Simulation summary

RPBE-D3(0) on r2SCAN+rVV10 geometries gives a single Br atom on free-standing nanoporous graphene (one hexagon of six C atoms removed, 6 pore-edge atoms substituted by N) (permeation TS) (remark: the spin state depends on the k-mesh) a net magnetic moment of 1.97 Bohr magnetons. DFT-HSE06 gives N on Si's site with added H near the interface of HfO2/SiO2 on Si0.75Ge0.25(001) strained to Si (2.7 Å into the Si0.75Ge0.25 from interface 1, its upper (001) face against SiO2) (remark: one site in one model) a spin-only total magnetic moment of the supercell, charge state 0 of 0.00 Bohr magnetons. DFT-HSE06 predicts that P-for-Se substitution in a freestanding 2H-phase WSe2 monolayer (remark: such sites, shapes and spins missed their lab check) has a total magnetic moment (spin only) in charge state 0 of 1 Bohr magnetons, a d(P–W) to the nearest neighbour at q = 0 of 2.37 Å, an atomic charge of P by Bader partitioning, total charge 0 of -0.56 e, a total magnetic moment (spin only) in charge state -1 of 0.0 Bohr magnetons, a d(P–W) to the nearest neighbour at q = -1 of 2.44 Å and an atomic charge of P by Bader partitioning, total charge -1 of -0.63 e. DFT-HSE06 gives a Si dangling bond (backed by three C) with N in place of the Si near the interface of Al2O3 on 4H-SiC(0001) (4H-SiC(0001) Si-face/Al2O3, interface no. 1, 0.9 Å on the semiconductor side) (remark: one site in one model) a spin-only total magnetic moment of the supercell, charge state -2 of 0.00 Bohr magnetons, a minimum bond length at the N atom (N–C bond), charge state -2 of 1.553 Å and an atomic charge of N in the intrinsic atomic orbital basis, charge state -2 of -0.57 e.